We ran PET-OMat-S (machine-learned potential) on TiRhAs [P-62m] and found that its ΔE_f is -0.80 eV per atom.
When Ca2OTe [P4/nmm] is calculated with GGA-PBEsol, the ΔE_f is -2.34 eV per atom.
When TiGe2O6 [P-31m] is calculated with SevenNet-0 (machine-learned potential), the ΔE_f is -2.07 eV per atom.
When GaAl2Sb3 [C222] is calculated with vdW-DF3-opt2, the ΔE_f is -0.16 eV per atom.
We ran DFT-LDA on Ge5SSe2Te2 [R3m] and found that its ΔE_f is -0.17 eV per atom.
When WVS3Se [P3m1] is calculated with optB88-vdW (remark: doubtful: it includes the strain energy of another functional's geometry), the ΔE_f is -0.96 eV per atom.
When Y2PdRh [P4/mmm] is calculated with BEEF-vdW, the ΔE_f is -0.89 eV per atom.
We ran r²SCAN on MgAg2SiSSe3 [Cm] and found that its ΔE_f is -0.64 eV per atom.
When Sr2Sc2Si2O [I4/mmm] is calculated with GGA-PBEsol, the ΔE_f is -1.39 eV per atom.
We ran DFT-LDA on W2IrRh [Pmm2] and found that its ΔE_f is -0.26 eV per atom.
We ran r2SCAN+SOC on YPdAu4 [R3m] and found that its ΔE_f is -0.58 eV per atom.
When W2Cr3Si [Amm2] is calculated with MACE-MPA-0 (machine-learned potential), the ΔE_f is 0.02 eV per atom.
When Li2BaCaAs2 [P-3m1] is calculated with r²SCAN (remark: doubtful: it includes the strain energy of another functional's geometry), the ΔE_f is -1.19 eV per atom.
When LaCu2InO4 [P-3m1] is calculated with RPA@r2SCAN, the ΔE_f is -1.82 eV per atom.
When Sc2GeS [R-3m] is calculated with MS-B86bl (remark: doubtful: it includes the strain energy of another functional's geometry), the ΔE_f is -1.35 eV per atom.
We ran r²SCAN on Ga7As6Bi [I-4m2] and found that its ΔE_f is -0.36 eV per atom.
When KScTe2 [R-3m] is calculated with r²SCAN, the ΔE_f is -1.50 eV per atom.
We ran GGA-PBEsol on Pb4SSe2Te [P-4m2] and found that its ΔE_f is -0.23 eV per atom.
We ran GGA-PBEsol on PbMgSnS3 [Imm2] and found that its ΔE_f is -0.79 eV per atom.
We ran GGA-PBEsol on ZnAl2Se4 [P-42m] and found that its ΔE_f is -0.79 eV per atom.
We ran GGA-PBEsol on In3GaS6 [R3] and found that its ΔE_f is -0.58 eV per atom.
When RbMgAs3O6 [R3] is calculated with PBEsol+D3, the ΔE_f is -1.50 eV per atom.
When Zr5ScC3 [Cm] is calculated with r2SCAN+rVV10, the ΔE_f is -0.75 eV per atom.
When Ca3Pt2Au [P4/mmm] is calculated with vdW-DF (remark: doubtful: it includes the strain energy of another functional's geometry), the ΔE_f is -1.02 eV per atom.